Calculated properties

DFT-HSE06 run on sinoite (disilicon dinitride oxide), W_Si finished: distance from the W atom to its nearest neighbour, O (charge -4) = 1.96 Å, displacement of the W atom from the lattice site (charge -4) = 0.75 Å